Calculated properties

Compound & Space group & Theory & Bulk elastic modulus [GPa] & measured \\
\hline
Ta10Sb5As2Te & Pm & r2SCAN+rVV10 & 121 & - \\
RaAu & Cmcm, orthorhombic & DFT-r2SCAN & 30 & - \\
CaErSe$_{2}$ & P4/mmm, tetragonal & DFT-r2SCAN & 72 & - \\
pyrochlore Sm$_{2}$Hf$_{2}$O$_{7}$ & - & DFT-r2SCAN & 184 & - \\
Zn$_{3}$HfNbN$_{5}$ & P2$_{1}$, monoclinic & DFT-r2SCAN & 154 & - \\
LiBe$_{2}$AlS$_{4}$ & I$\bar{4}$, tetragonal & DFT-r2SCAN & 76 & - \\
Na$_{2}$Ba$_{3}$Zr(PO$_{4}$)$_{4}$ & P$\bar{3}$, trigonal & DFT-r2SCAN & 72 & - \\
CoGa$_{4}$ & R$\bar{3}$m, rhombohedral & DFT-r2SCAN & 78 & - \\
Cm$_{2}$Fe$_{3}$Ge & R$\bar{3}$m, rhombohedral & DFT-r2SCAN & 93 & - \\
AgCuHgGeTe4 & I-4 & r2SCAN+rVV10 & 51 & - \\
CoPTe & P2$_{1}$3, cubic & DFT-r2SCAN & 126 & - \\
MgZrN$_{2}$ & I4$_{1}$/amd, tetragonal & DFT-r2SCAN & 198 & - \\
PbGaSbO$_{6}$ & P4$_{2}$nm, tetragonal & DFT-r2SCAN & 188 & - \\
ReIrGeSi2 & Pbcn & DFT-r2SCAN & 223 & - \\
ScGa$_{2}$RhO$_{6}$ & Cm, monoclinic & DFT-r2SCAN & 169 & - \\
hcp Au & - & DFT-r2SCAN & 153 & Au (Fm-3m): bulk modulus 171 GPa (isothermal) \\
Al$_{2}$SbTe & P$\bar{3}$m1, trigonal & r2SCAN+rVV10 & 32 & - \\
Ag2AuCrS4 & Pbam & DFT-r2SCAN & 58 & - \\
WBO$_{3}$ & R$\bar{3}$c, rhombohedral & DFT-r2SCAN & 200 & - \\
Tl$_{2}$Sb$_{2}$O(PO$_{4}$)$_{2}$ & P2$_{1}$/c, monoclinic & DFT-PBEsol & 16 & - \\
Be2B2O5 & Cm & DFT-r2SCAN & 196 & - \\
AgAlSi$_{2}$As$_{4}$ & I$\bar{4}$, tetragonal & DFT-r2SCAN & 76 & - \\
NiPdRh$_{2}$O$_{6}$ & R3, rhombohedral & r2SCAN+U & 228 & - \\
HfTaWB2 & Amm2 & DFT-r2SCAN & 260 & - \\